Calculated properties

With DD-RSH-CAM, we obtain for an interstitial Pd atom (Pd(i)) in Bi3SbTe6 [No. 166] (atomically ordered alloy) (remark: this charge state isn't settled) a shortest Pd–Te separation, defect charge +1 of 2.81 Å.